Simulation summary

LiAgNaSb (space group P6₃mc), ε_biax = -0.5% in the (0001) plane / DFT-PBEsol / atomic volume: 21.1 Å³ per atom